Computed values

tetragonal SbF5 (I4/m)
functional: r2SCAN+rVV10
shear modulus of elasticity: 24.6 GPa
Young modulus: 58.5 GPa
Poisson's ratio (μ): 0.19
density: 4.55 g/cc
K: 20.9 GPa
Ranganathan–Ostoja-Starzewski anisotropy index: 4.9